Simulation summary

Q: What does rVV10 give for CrBrI2 [Cmcm, orthorhombic] (remark: not the ground state)?
A: The directionally averaged hole effective mass (harmonic mean) is 3.715 mₑ, the largest atomic spin magnetic moment is 2.925 Bohr magnetons and the energy per atom referenced to the Ama2 structure is -4.81 meV per atom.

Task: estimate the HSE06+D3(BJ) result for C32H22CuN8O4S4 [P1, triclinic] (at 2 GPa) (remark: doubtful: the cell isn't fully relaxed).
Answer: directionally averaged hole effective mass (harmonic mean) 3.961 mₑ and largest atomic spin magnetic moment 0.460 Bohr magnetons

Q: What does MVS give for Au2CdSiS3Te [Cm, monoclinic]?
A: The directionally averaged hole effective mass (harmonic mean) is 0.507 mₑ.

Task: estimate the r2SCAN meta-GGA result for K2HgSe2 [C2/m, monoclinic].
Answer: directionally averaged hole effective mass (harmonic mean) 1.195 mₑ

Q: What does rVV10 give for C16Co3CrNO14 [P21/m, monoclinic] (at 6 GPa) (remark: doubtful: the cell isn't fully relaxed)?
A: The directionally averaged hole effective mass (harmonic mean) is 4.269 mₑ.

Task: estimate the GGA-PBEsol result for BeCd5S6 [P3m1, trigonal].
Answer: directionally averaged hole effective mass (harmonic mean) 0.399 mₑ

Q: What does MN15-L give for Ta2O5 [C2/m, monoclinic] (-2.25% biaxial strain parallel to (010))?
A: The directionally averaged hole effective mass (harmonic mean) is 1.252 mₑ.

Q: What does GGA-PBEsol give for LaInCdTeSe2 [Pm, monoclinic]?
A: The directionally averaged hole effective mass (harmonic mean) is 1.384 mₑ.

Task: estimate the r2SCAN+rVV10 result for C5FeO5 [C2/c] (remark: doubtful).
Answer: directionally averaged hole effective mass (harmonic mean) 6.016 mₑ

Task: estimate the MN15-L result for SnS2 [Fd-3m, cubic] (at 2 GPa).
Answer: directionally averaged hole effective mass (harmonic mean) 0.819 mₑ

Task: estimate the SCAN+rVV10 result for Cu4CdHgCl8 [Amm2, orthorhombic].
Answer: directionally averaged hole effective mass (harmonic mean) 1.279 mₑ

Q: What does WC give for InAlSe2 [I-42d, tetragonal] (at 2 GPa)?
A: The directionally averaged hole effective mass (harmonic mean) is 0.408 mₑ.

Q: What does DFT-LDA give for NaLiSn2Cl6 [R3]?
A: The directionally averaged hole effective mass (harmonic mean) is 1.674 mₑ.

Task: estimate the r2SCAN+D4 result for C28H12F4N4O2S2 [P-1, triclinic] (at 3 GPa) (remark: doubtful).
Answer: directionally averaged hole effective mass (harmonic mean) 0.983 mₑ

Task: estimate the r2SCAN meta-GGA result for Hg3Cd5S7Se [P3m1, trigonal].
Answer: directionally averaged hole effective mass (harmonic mean) 0.226 mₑ

Task: estimate the DFT-LDA result for Li2CdSTe [P3m1, trigonal] ((0001) plane strained biaxially by +4.5%, remaining dimensions unchanged).
Answer: directionally averaged hole effective mass (harmonic mean) 0.332 mₑ